First-principles data

GGA-PBE run on Hf1 O8 Zr3 (No. 115), ε_biax = +3% in the (001) plane finished: mean electron mass = 0.82 m_e
r²SCAN run on BeSe (beryllium selenide) (No. 136) finished: mean electron mass = 0.45 m_e
LDA run on Al3SbAs2 (P3m1), -1.5% biaxial strain in the (0001) plane finished: mean electron mass = 0.33 m_e
GGA-PBE run on Mg1 O2 Zn1 (No. 8), under uniaxial strain of +3% in the [001] direction finished: mean electron mass = 0.26 m_e
PBE+D3(BJ) run on SbSBr (antimony sulfobromide) (No. 62) finished: mean electron mass = 0.37 m_e
r²SCAN run on LuPb2TaO6 (P4/mmm) (remark: doubtful) finished: mean electron mass = 0.50 m_e
vdW-DF-C09 run on Al3 Ga1 O8 Zn2 (No. 8), under uniaxial strain of -2% in the [001] direction finished: mean electron mass = 0.29 m_e
PBE+D3(BJ) run on Mo2 S7 Se1 W2 (No. 6), ε_biax = -0.8% in the (001) plane (remark: doubtful) finished: mean electron mass = 0.70 m_e
AM05 run on Al1 Ga1 O3 (No. 161) finished: mean electron mass = 0.32 m_e
LAK run on Ba1 Ca1 O6 Ti2 (No. 63) (remark: doubtful) finished: mean electron mass = 0.71 m_e
GGA-PBE run on Ba1 I1 N1 Sr1 (No. 160) finished: mean electron mass = 0.24 m_e
GGA-PBEsol run on Ga1 In2 P3 (No. 156) finished: mean electron mass = 0.07 m_e
RPBE run on matlockite PbFCl, ε_biax = -3% in the (001) plane finished: mean electron mass = 0.49 m_e
mBJ+SOC run on As1 Rb1 S1 Zn2 (No. 119) finished: mean electron mass = 0.18 m_e
GGA-PBEsol run on O6 Pb2 Sn1 Zr1 (No. 8), ε_biax = +1.2% in the (001) plane finished: mean electron mass = 0.35 m_e
r²SCAN run on AsI3 (arsenic(III) iodide) (No. 148), at p = 0.5 GPa finished: mean electron mass = 0.57 m_e
r²SCAN run on Ba2 O9 Sr1 Ti3 (No. 65) finished: mean electron mass = 0.63 m_e
mBJ run on GeSi3O8 (C2) finished: mean electron mass = 0.84 m_e
LDA run on Y2TaNbO8 (C2), -1.5% biaxial strain in the (100) plane (remark: doubtful) finished: mean electron mass = 1.96 m_e
PBE+D3(BJ) run on Ga4Se3S (P3m1) finished: mean electron mass = 0.14 m_e
optB88-vdW run on matlockite-type bismuthyl bromide, under uniaxial strain of +0.75% in the [100] direction finished: mean electron mass = 0.36 m_e
GGA-PBE run on HfSe2, sheet, on the lattice of HfS2 (remark: doubtful: the gap is so narrow that the bands may be inverted) finished: mean electron mass = 0.27 m_e
GGA-PBE run on cubic perovskite potassium tantalum oxide, ε_biax = -2% in the (001) plane finished: mean electron mass = 0.40 m_e; vs observed: unstrained KTaO3 (perovskite, Pm-3m): electron mass 0.8 m_e (density-of-states, Seebeck coefficient)
GGA-PBEsol run on Mg2 O5 Zn3 (No. 44) finished: mean electron mass = 0.24 m_e